CdZn4SeTe4 (R3m) (-1.2% biaxial strain in the (10-10) plane) was studied in HISS, where its calculated Eg^dir equals 1.595 eV, its strain energy Es equals 2.488 meV atom⁻¹ and its mean in-plane stress σ∥ (positive = tensile) equals -1.175 GPa.
LiScSTe (P3m1, #156) (with the lattice vectors of LiLuSTe) was studied in r²SCAN, where its calculated Eg^dir equals 1.716 eV.
Within optB86b-vdW, Ti2Cu (P2_1/m, #11) is found to have a DOS within ~0.2 eV of EF of 1.142 states/eV per atom.
Within PET-MAD-S 1.6 (machine-learned potential), BaCaAg2As2 (P-3m1, #164) (ε_biax = +2% in the (11-20) plane, all other strains zero) is found to have a wavenumber of the lowest-lying optical phonon at the Brillouin zone centre (negative if imaginary) of 57.00 cm^-1.